{"formula": "olivine-type Mg2S4Si", "case": "(100) facet, outermost layer Mg, subsurface 2 S", "xc": "DFT-r2SCAN", "perpendicular relaxation of the outermost magnesium atoms away from the slab's central plane [Å]": -1.46}
{"formula": "As2S5", "sg": "Fdd2", "case": "(100) surface, ending in S (out of AsS) over As (out of AsS) and S, from the bulk band edges", "xc": "DFT-HSE06", "valence band maximum below the vacuum level [eV]": 6.45}
{"formula": "polar orthorhombic hafnium(IV) oxide", "sg": "Pca2_1, #29", "case": "Sr–Ta complex (SrHf–TaHf)", "xc": "DFT-HSE06", "remark": "some electrons of Sr_Hf–Ta_Hf(-4) may be the host's own", "magnetic moment (q = -4) [μB]": 1}
{"formula": "CuCdGaS3", "sg": "Cm", "case": "Cu vacancy, in the growth that favours it most", "xc": "r2SCAN with HSE06 band edges", "remark": "further charges may be stable", "formation energy ΔEf with the Fermi level at the center of the bandgap [eV]": 0.03}
{"formula": "2H-tungsten(IV) sulfide", "case": "S-site F (FS), at the allowed chemical potentials that minimize its formation energy", "xc": "r2SCAN+rVV10 with HSE06 band edges", "formation energy at the VBM for charge state +1 [eV]": 1.16, "formation energy at the VBM for charge state 0 [eV]": 1.78, "formation energy at the VBM for charge state -1 [eV]": 3.21}
{"formula": "alpha-elemental gallium", "case": "(100) facet, outermost layer Ga, subsurface Ga", "xc": "DFT-r2SCAN", "isotropic surface stress f (tensile positive) [N/m]": 0.9}
{"formula": "CuMg5O6", "sg": "C2/m, #12", "case": "(131) facet, outermost layer CuMg5O6, subsurface CuMg5O6", "xc": "DFT-r2SCAN", "Cu magnetic moment (topmost sites, within atomic spheres) [μB]": 0.66}
{"formula": "AgBaLaSe3", "sg": "Cmcm, #63", "case": "(001) facet, outermost layer half a plane of BaAgSe, subsurface Se", "xc": "r2SCAN+rVV10", "filled surface-state level above Ev [eV]": 0.23, "isotropic surface stress f (tensile positive) [N/m]": -0.1}